Computed values

In3GaS4 (space group No. 160); r²SCAN+rVV10; magnetization M: 0.00 μ_B/atom
La4Te3I2 (space group No. 164); vdW-DF-cx; magnetization M: 0.00 μ_B/atom
Mg2HgS3 (space group No. 43); r2SCAN; magnetization M: 0.00 μ_B/atom
Hf6O (space group No. 163); r2SCAN; magnetization M: 0.00 μ_B/atom
SnO (space group No. 159); r²SCAN+rVV10; magnetization M: 0.00 μ_B/atom
HfTi4InGaC3 (space group No. 160); r2SCAN; magnetization M: 0.00 μ_B/atom
Nb2V2C3 (space group C2/m); r2SCAN; magnetization M: 0.00 μ_B/atom
Au4SiO8 (space group No. 88); r²SCANh; magnetization M: 0.00 μ_B/atom
GeSe2 (space group No. 72); r²SCAN+D4; magnetization M: 0.00 μ_B/atom
La2TiNbO3N3 (space group No. 146); r2SCAN; magnetization M: 0.00 μ_B/atom
K4Ca3LaMn8Sn4Sb4 (space group P4mm); r2SCAN (remark: the magnetic order is undecided); magnetization M: 0.03 μ_B/atom
HfCoSn (space group P-62m); r2SCAN; magnetization M: 0.00 μ_B/atom
Sr2RuC18H18Cl6 (space group No. 147); r²SCAN+rVV10; magnetization M: 0.00 μ_B/atom
Ba2La2Sc2HfRu2As2O8 (space group No. 139); r2SCAN; magnetization M: 0.00 μ_B/atom
cubic perovskite BaTiO3; HSE06; magnetization M: 0.00 μ_B/atom
Ra6Zr2Ti3SnO18 (space group No. 164); HSE06; magnetization M: 0.00 μ_B/atom
InGaO3 (space group No. 148); r2SCAN; magnetization M: 0.00 μ_B/atom
LiTaIrGa (space group F-43m); HSE06; magnetization M: 0.00 μ_B/atom
Al3B4 (space group No. 71); r2SCAN; magnetization M: 0.00 μ_B/atom
Sc6Sn2O (space group No. 164); r2SCAN (remark: the magnetic order is undecided); magnetization M: 0.54 μ_B/atom
SrLaNbVO6 (space group P21); r2SCAN; magnetization M: 0.00 μ_B/atom
AgAuGa2Te4 (space group I-4); HSE06+D3; magnetization M: 0.00 μ_B/atom
grossular (Ca3Al2Si3O12); r2SCAN; magnetization M: 0.00 μ_B/atom
KCuZn12 (space group No. 226); r2SCAN; magnetization M: 0.00 μ_B/atom